crystal & space group & case & theory & remark & result \\
\hline
MgZnSe$_2$ (magnesium zinc selenide) & P3m1 & P substituting for Se (next to 1 Mg and 3 Zn), 1 in 18 & PET-OMat-S+D3(BJ) (machine-learned potential) & - & ΔE$_{sub}$ 1.57 eV \\
InSiS$_3$ & P$\bar{3}$1m & - & r²SCAN+D3(BJ) & - & bulk modulus B$_0$ 37 GPa \\
KAuCdS$_2$ (potassium gold cadmium sulfide) & P2/c & (010) slab, 10.7 Å film & PET-OMat-S (machine-learned potential) & - & surface energy 0.38 J/m2 \\
intermetallic CaMgZn$_2$Al$_2$ & P$\bar{3}$m1 & neutral Ca on the Mg site, 36-atom cell & r²SCAN+D3(BJ)-ATM & - & average DOS within approximately ±0.4 eV of the Fermi level 0.354 states/eV per atom \\
pentatitanium trisilicide & P6$_3$/mcm & Bi substituting for Ti (8-fold site), 1 in 30 & PET-MAD-S 1.6 (machine-learned potential) & - & ΔE$_{sub}$ 4.37 eV \\
CoGa2 & Fddd & (010) surface, 4.3 Å film & AM05 & - & average DOS within approximately ±0.2 eV of the Fermi level 0.736 states/eV per atom \\
Rb$_2$ZnGe (rubidium zinc germanide) & Cmcm & neutral native Rb interstitial, 32-atom cell & DFT-HSE06 & doubtful & cell spin magnetic moment 1 Bohr magnetons \\
Ti$_2$Cr$_2$C$_3$ (titanium chromium carbide) & C2/m & (001) slab, 14.4 Å film & DFT-r2SCAN & doubtful: the cells may be in different spin or electronic states, so their differences needn't come from the stated change & minimum atomic pair distance r$_{min}$ 1.917 Å \\